Simulation summary

When Mo6S7Br in P1 (intermediate pair configuration) is calculated with DFT (PBEsol), the defect–defect interaction energy (negative if attractive) is 0.736 eV.

We ran DFT (PBEsol) on a (100)-oriented surface of InAl4PSb4 in I-4 (film thickness 4.8 Å) and found that its work function is 4.81 eV.

When Sc6Se2Te3S in C2 is calculated with PET-OMAD-S (machine-learned potential), the modulus of rigidity (Hill average) is 40.75 GPa, the Young's modulus (Voigt–Reuss–Hill average) is 103.3 GPa, the maximum zone-centre vibrational frequency of the computational cell is 370.0 cm⁻¹, the ΔE_mix vs. Immm Sc3SeS2 and Immm Sc3SeTe2 is 3.447 meV per atom, the ν_VRH is 0.268 and the polycrystalline P-wave velocity is 4.880 km s⁻¹.

We ran r2SCAN meta-GGA on a neutral Bi vacancy in In5Bi2Te in Fmm2 (32-atom cell) and found that its average outward breathing displacement of the defect's nearest neighbours is -0.072 Å and its maximum displacement of a host atom from its unrelaxed position is 0.156 Å.

When the (11-20) surface of Sr2RhGa in R3m (4.3 Å film) is calculated with r²SCAN+D3(BJ), the work function is 2.48 eV.

When the (010) surface of InGaAl3Sb5 in Imm2 (4.4 Å film) is calculated with HSE06 hybrid DFT, the surface energy γ is 0.46 J m-2.

When Sb substituting for Cu in CuMoO4-III in P-1 (1 in 4) is calculated with r²SCAN+D3(BJ)-ATM (remark: not the ground state), the total spin magnetic moment of the cell is 0.000 Bohr magnetons and the maximum local spin moment is 0.000 Bohr magnetons.

When Tl2Cu2SnSe4 in Fmm2 is calculated with r2SCAN meta-GGA (remark: doubtful), the directionally averaged hole effective mass (harmonic mean) is 0.712 m_0.